{"formula": "Ti4Mo", "sg": "I4/m", "xc": "revTPSS", "electronic density of states near the Fermi level (within about 0.4 eV) [states/eV per atom]": 1.496}
{"formula": "TaMoRhCu5", "sg": "Cm", "case": "(2,2) superlattice", "xc": "HSE", "electronic density of states near the Fermi level (within about 0.4 eV) [states/eV per atom]": 0.529}
{"formula": "Mn2Cu5Ni5", "sg": "Pmm2", "case": "1 + 1 superlattice", "xc": "LDA", "remark": "not the ground state", "electronic density of states near the Fermi level (within about 0.4 eV) [states/eV per atom]": 0.936, "degree of spin polarisation around E_F [%]": -16.54, "maximum spin magnetic moment on a single atom [μB]": 3.393}
{"formula": "MoPdNi2Ge2", "sg": "P4mm", "xc": "GGA-PBEsol", "remark": "doubtful: the average over energy may be far from the value at the Fermi level itself, and can even change the other way", "electronic density of states near the Fermi level (within about 0.4 eV) [states/eV per atom]": 0.783}
{"formula": "LaAg2Pb2", "sg": "I4/mmm", "xc": "MS-PBEl", "electronic density of states near the Fermi level (within about 0.4 eV) [states/eV per atom]": 0.328}
{"formula": "Heusler TaNi2Al", "xc": "GGA-PBEsol", "electronic density of states near the Fermi level (within about 0.4 eV) [states/eV per atom]": 0.618, "G_VRH [GPa]": 60.18, "aggregate Young's modulus Y (VRH) [GPa]": 164.8, "stiffness matrix element C11 [GPa]": 251.6, "stiffness matrix element C12 [GPa]": 189.3, "stiffness matrix element C44 [GPa]": 93.35}
{"formula": "Au3InBi2", "sg": "I4/mmm", "xc": "r²SCAN", "electronic density of states near the Fermi level (within about 0.4 eV) [states/eV per atom]": 0.480}
{"formula": "Sr2La2CoRh", "sg": "C2/m", "case": "(2,2) superlattice", "xc": "GGA-PBEsol", "electronic density of states near the Fermi level (within about 0.4 eV) [states/eV per atom]": 0.932}
{"formula": "antiperovskite Sc3InN", "sg": "Pm-3m", "xc": "vdW-DF-cx", "electronic density of states near the Fermi level (within about 0.4 eV) [states/eV per atom]": 0.465}
{"formula": "MoWB", "sg": "P4/nbm", "case": "(2,2) superlattice", "xc": "WC", "electronic density of states near the Fermi level (within about 0.4 eV) [states/eV per atom]": 0.596}
{"formula": "VPd2Pt2", "sg": "P4/n", "case": "(2,2) superlattice", "xc": "GGA-PBEsol", "electronic density of states near the Fermi level (within about 0.4 eV) [states/eV per atom]": 1.095}
{"formula": "Ti", "sg": "Im-3m", "xc": "HSE", "electronic density of states near the Fermi level (within about 0.4 eV) [states/eV per atom]": 1.627}